Calculated properties

With BEEF-vdW on rescaled rev-vdW-DF2 geometries, we obtain for carbon in-diffusion at the Al-terminated (001) surface of θ-CuAl₂ (1.4 C nm⁻², initial state: lowest-energy site ≤ 2.15 Å deep, final state: lowest-energy site 2.15–5 Å deep) (remark: not checked against measurements) an overall ΔE‡ (no ZPE correction) of 0.45 eV.

Calculations on the reaction O-H* + Zr(NEt2)4 → O-Zr(NEt2)3* + HNEt2 (first ligand exchange) on hydroxylated ZrO₂(-111) of the monoclinic phase, with 4.5 bridging OH groups per nm² (slab area 1.33 nm² per cell) with rev-vdW-DF2//r²SCAN+rVV10 (remark: r2SCAN+rVV10 missed its lab check on barriers; a barrierless path may exist; includes a rearrangement after desorption) yield a largest energy rise from any state to any later state along the reaction coordinate, including product desorption of 0.18 eV.